Simulation summary

AuBr₂F in C2/m; r2SCAN+rVV10; calculated smallest valence-to-conduction band separation at the same k-point: 0.77 eV
ternary skutterudite Ge₃Ir₂S₃ in R-3; HSE06; calculated smallest valence-to-conduction band separation at the same k-point: 1.85 eV
TlBa2CuO4 in P4/mmm; HSE06; calculated smallest valence-to-conduction band separation at the same k-point: 1.41 eV; calculated band-gap energy (incl. SOC): 0.38 eV
NaIn₂AlF₆ in Fm-3m; HSE06; calculated smallest valence-to-conduction band separation at the same k-point: 4.23 eV; crystallographic density Dx: 4.42 g/cm3; E_compound − E_competing phases: 65 meV/atom
LiCaSb in Pnma; HSE06; calculated smallest valence-to-conduction band separation at the same k-point: 1.17 eV
SrLaSn₂As₃ in R3m; HSE06; calculated smallest valence-to-conduction band separation at the same k-point: 0.20 eV
CaMn₅As₄ in P-3m1; HSE06; calculated smallest valence-to-conduction band separation at the same k-point: 1.66 eV
TlBiTi2O6 in R3m; HSE06; calculated smallest valence-to-conduction band separation at the same k-point: 2.37 eV; calculated band-gap energy (incl. SOC): 2.18 eV; crystallographic density Dx: 7.71 g/cm3; E_compound − E_competing phases: 116 meV/atom
scandium trichloride (ScCl₃) in P6₃/mmc; HSE06+D3; calculated smallest valence-to-conduction band separation at the same k-point: 4.03 eV; crystallographic density Dx: 2.21 g/cm3; E_compound − E_competing phases: 123 meV/atom [expt.: ScCl3 (D0_5 type, R-3): density 2.39 g/cm³]
ScSb2S4I in C2/m, no spin; r2SCAN+rVV10; calculated smallest valence-to-conduction band separation at the same k-point: 1.77 eV
Mg₂MnCrTe₄ in C2; r2SCAN+rVV10; calculated smallest valence-to-conduction band separation at the same k-point: 0.57 eV
ilmenite magnesium titanium trioxide; HSE06; calculated smallest valence-to-conduction band separation at the same k-point: 5.30 eV [expt.: band gap 3.7 eV (geikielite)]